* orthorhombic LiVPO₅: PBEsol+U highest spin magnetic moment among all atomic sites 1.032 μ_B
* BaPd2Ag4 (I4/mmm), (100) surface, 3.5 Å film: LDA (remark: doubtful: it includes the strain energy of another functional's geometry) surface energy 1.47 J m⁻²
* Ca₂TaPt₃Si₄ (P4̄m2), neutral silicon vacancy (site 1 of 3), calculated in a cell of 40 atoms: r2SCAN+rVV10+SOC mean density of states in a window of roughly ±0.4 eV centred on EF 0.395 states/eV per atom
* Ni₄Cu₃Zn(1 0 0) slab (I4/mmm), t_film = 9.9 Å: HSE06 computed band gap Eg 0.00 eV
* Ag7Cu2 (P-1): LDA (remark: doubtful: it includes the strain energy of another functional's geometry) heat of formation 0.10 eV/atom
* Sc4RhAu2Ag (R-3m), (11-20) surface, 4.7 Å film: HSE06 work function φ 3.43 eV
* Mg₂MnRh₃ (P4/mmm), neutral magnesium vacancy, calculated in a cell of 24 atoms: r2SCAN mean density of states in a window of roughly ±0.4 eV centred on EF 0.798 states/eV per atom, spin polarisation near the Fermi level -2.22 %, M_tot per cell 0.206 μ_B, highest spin magnetic moment among all atomic sites 3.953 μ_B
* Ra2CaSeO6 (Fm-3m), (110) surface, 11.7 Å film: MS0 (remark: doubtful: it includes the strain energy of another functional's geometry) surface energy 1.16 J m⁻²
* Ba₄AsP(1 0 1) slab (P4/mmm), t_film = 8.8 Å: WC (remark: doubtful: it includes the strain energy of another functional's geometry) surface energy 0.37 J m⁻²
* HfTiSe4 (P2/m): WC mean density of states in a window of roughly ±0.4 eV centred on EF 0.287 states/eV per atom
* V₄Cr₂Mn₃ (P3̄m1), neutral vanadium vacancy (next to 3 Cr, 7 Mn and 4 V), calculated in a cell of 36 atoms: HSE06 mean density of states in a window of roughly ±0.4 eV centred on EF 0.468 states/eV per atom
* SrMgH₄ (Cmc2₁), barium dopant on a strontium site, 1 in every 8 substituted: HSE06 ΔE_sub -0.04 eV
* MoReSe₄ (Pmmn): MS-PBEl mean density of states in a window of roughly ±0.4 eV centred on EF 0.405 states/eV per atom
* TaWGe (P6̄2m): PET-MAD-S 1.6 (machine-learned potential) C44 112.6 GPa, Poisson's ratio from the Hill-averaged bulk and shear moduli 0.294, longitudinal wave velocity of the polycrystalline aggregate 4.816 km/s, polycrystalline transverse sound velocity 2.601 km/s, Debye temperature ΘD from the average sound velocity 343.4 K
* Fr₂WBr₆(1 1 1) slab (Fm3̄m), t_film = 6.2 Å: r2SCAN+rVV10 surface energy 0.17 J m⁻²
* Al₄AsSb₃ (P3m1): LDA (remark: doubtful: the gap is so narrow that the bands may be inverted) directionally averaged hole effective mass (harmonic mean) 0.181 m0